According to PBE, FeB-type HfSi has a DOS near E_F (about ±0.4 eV) of 0.284 states/eV per atom.
At the PBE level, the (010) surface of IrMoO5 (Amm2) (9.9 Å film) shows an E_vac − E_F of 5.27 eV.
According to PET-OMat-S (machine-learned potential), epsilon-Lu₂S₃ has a formation energy from the elements of -2.06 eV/atom.
At the r2SCAN level, a neutral As vacancy (site 2 of 5) in In₆PAs₅ (P3m1, No. 156) (36-atom simulation cell) (remark: doubtful) shows a computed largest gap near E_F of 0.209 eV.
According to PET-MAD-S 1.6 (machine-learned potential), a neutral Lu vacancy in Ru₂LuSi₂ (I4/mmm, No. 139) (25-atom supercell, referenced to the pure elements) has a defect formation energy of 4.63 eV.
According to PBE, VAlO₄(100) (I-4m2, No. 119) (7.4-Å-thick slab) has a ⟨d_NN⟩ of 1.756 angstrom, a film thickness t from the outermost nuclear positions of 8.514 angstrom and a shortest interatomic distance d_min of 1.585 angstrom.
According to r2SCAN, Nb replacing Zr in Zr₂HfN₃ (P-3m1, No. 164) (1 out of 8) has a cell parameter a of 3.215 angstrom, a lattice constant c of 7.891 angstrom, an average distance from the dopant site to its 6 nearest neighbors of 2.309 angstrom and a change in cell volume per atom of -0.902 %.
At the r2SCAN+rVV10 level, a neutral La vacancy (site 1 of 7) in La7RuPdTe2 (Cm) (33-atom cell, from the pure elements) (remark: doubtful: it includes the strain energy of another functional's geometry) shows a defect formation energy of 1.55 eV.